First-principles data

Task: estimate the DFT-PBEsol result for orthorhombic Nb₂O₅ (niobium pentoxide) in Pmm2, #25 (+1% biaxial strain in the (010) plane, other dimensions held).
Answer: electron effective mass 0.58 electron masses
In the lab, unstrained Nb2O5 (phase not stated) shows an electron mass of 3 m_e (density-of-states).

Q: What does DFT-r2SCAN give for orthorhombic Hf₂SnO₆ in Immm, #71 (remark: doubtful)?
A: The electron effective mass is 0.72 electron masses.

Task: estimate the DFT-PBEsol result for orthorhombic SnSi₂O₆ in C222, #21.
Answer: electron effective mass 0.62 electron masses

Task: estimate the GLLB-SC result for trigonal ordered Ga₀.₅Al₀.₅N in P3m1, #156 (+2% biaxial strain in the (0001) plane).
Answer: electron effective mass 0.24 electron masses

Task: estimate the DFT (LDA) result for monoclinic ordered W₀.₅Mo₀.₅S₂ in Pm, #6 (+0.75% biaxial strain in the (001) plane) (remark: doubtful).
Answer: electron effective mass 0.63 electron masses

Q: What does DFT-r2SCAN give for cubic lead titanate in Pm-3m, #221 (remark: doubtful)?
A: The electron effective mass is 0.72 electron masses.

Task: estimate the DFT-PBEsol result for t-hafnium oxide (-0.5% biaxial strain in the (001) plane).
Answer: electron effective mass 0.84 electron masses

Q: What does DFT-PBEsol give for TaSbO5 in Amm2?
A: The electron effective mass is 0.47 electron masses.

Q: What does GLLB-SC give for ScTaCl8 in P2 (+2.25% shear strain between [010] and [100])?
A: The electron effective mass is 3.26 electron masses.

Q: What does vdW-DF give for monoclinic MgCd₂Se₃ in P2₁, #4 (+1% uniaxial strain along [010], other dimensions held)?
A: The electron effective mass is 0.13 electron masses.

Task: estimate the WC result for rhombohedral aluminum carbide in R-3m, #166.
Answer: electron effective mass 0.34 electron masses

Task: estimate the DFT (LDA) result for monoclinic PbGa₂O₄ in Cc, #9 (remark: doubtful).
Answer: electron effective mass 1.09 electron masses